Simulation summary

## Li1 Pb1 Tb1 (No. 216)
DFT (PBEsol) results
cell parameter a: 6.620 Å
density ρ: 8.542 g cm⁻³
mean NN distance: 2.866 Å
mean separation ⟨d⟩ between lithium and its 8 closest neighbors: 2.866 Å

## Nb1 O6 Sr2 Ti1 (No. 123)
r2SCAN meta-GGA results
density of states within about 0.4 eV of the Fermi energy: 0.218 states/eV per atom

## germanane (germanium monohydride) (No. 164), two-dimensional crystal, 3 layers
r2SCAN+rVV10 results
theoretical bandgap energy: 1.41 eV

## Ir1 O5 W1 (No. 38), Ta_{W}, 1 in 4
optB86b-vdW results
remark: doubtful: it includes the strain energy of another functional's geometry
substitutional energy: -2.61 eV

## ordered Pb2SnS2Te0.5Se0.5 (No. 38)
DFT (PBE) results
density ρ: 6.548 g cm⁻³
mean NN distance: 2.830 Å
cell parameter a: 6.038 Å
b-axis length: 6.043 Å
unit cell dimension c: 19.48 Å
mean separation ⟨d⟩ between tellurium and its 5 closest neighbors: 3.137 Å

## alpha-Sr2CrO4(001), 6.3 Å film
DFT (PBE) results
magnetic moment per atom: 0.29 μB/atom

## B4 Mg1 Ti1(11-20) (No. 191), 6.0 Å film
DFT-LDA results
mean NN distance: 1.891 Å
vertical distance between the film's topmost and bottommost nuclei: 4.857 Å
shortest interatomic distance d_min: 1.597 Å

## La1 O6 Sc2 Y1(010) (No. 8), 6.8 Å film
MACE-MPA-0 (machine-learned potential) results
γ_surf: 1.09 J m⁻²

## ordered Ga0.25Al0.75P0.25As0.75 (No. 38)
PBE+D4 results
remark: doubtful: the pseudopotential, basis or grid may have caused an error
maximum phonon frequency at Γ (simulation cell): 411.3 cm⁻¹

## ordered Cd0.5Zn0.5GeO3 (No. 146)
DFT (PBE) results
density ρ: 6.212 g cm⁻³
mean NN distance: 1.951 Å
cell parameter a: 5.132 Å
unit cell dimension c: 14.74 Å
mean separation ⟨d⟩ between germanium and its 6 closest neighbors: 1.938 Å

## ordered Sn0.5Ge0.5O2(100) (No. 65), 12.9 Å film
revTPSS results
remark: doubtful: it includes the strain energy of another functional's geometry
γ_surf: 1.13 J m⁻²

## In2GaSeS3 (P3m1), sheet, 1 layer
r2SCAN+D3(BJ) results
mean NN distance: 2.452 Å
vertical distance between the top and bottom atoms: 9.727 Å
cell parameter a: 3.940 Å